InAlN2 (space group #122), -1.5% strain applied along the [001] axis
functional: HSE06 hybrid DFT
calculated smallest direct gap: 2.528 eV
measured: Al0.5In0.5N (alloy, wurtzite, P63mc): optical gap = 2.56 eV (film, sputtered on sapphire, degenerate n-type 10^20-10^21 cm-3, Burstein-Moss shifted)

Cd2Zn3Al (space group #166)
functional: r2SCAN meta-GGA
density of states within about 0.2 eV of the Fermi level: 0.289 states/eV per atom
Drude plasma energy (mean over directions): 8.223 eV
Drude plasma energy (in the basal plane): 7.250 eV
Drude plasma energy (along c): 9.884 eV
resistivity times mean free path, ρλ (mean over directions): 9.743 10⁻¹⁶ Ω m²
resistivity times mean free path, ρλ (in the basal plane): 12.02 10⁻¹⁶ Ω m²